Compound & Space group & System & Method & Remark & Result \\
\hline
WMo3S2Se6 & #8 & - & HSE06+D3(BJ)-ATM & - & computed smallest direct gap 1.812 eV \\
In5PAs4 & I-4 & +2% biaxial strain in the (001) plane & GFN1-xTB (tight binding) & - & lowest optical phonon at the zone centre (negative if imaginary) 42.14 cm⁻¹ \\
Ba2SeS & #123 & - & B3PW91 & - & computed band gap 3.3 eV \\
GaAlNP & R3m & - & WC & without LO-TO splitting & highest zone-center phonon 555 cm⁻¹ \\
Hf3Ta3C4 & #156 & - & revPBE & - & density of states within about 0.2 eV of the Fermi level 0.467 states/eV per atom \\
TaWMoN3 & #174 & - & GGA-PBEsol & - & density of states within about 0.2 eV of the Fermi level 0.579 states/eV per atom \\
GeSe2 & - & sheet & PBE+D3(BJ) & doubtful & density of states within about 0.2 eV of the Fermi level 0.296 states/eV per atom \\
AuTlSeTe & #156 & under 2 GPa & rVV10 & doubtful & density of states within about 0.2 eV of the Fermi level 0.332 states/eV per atom \\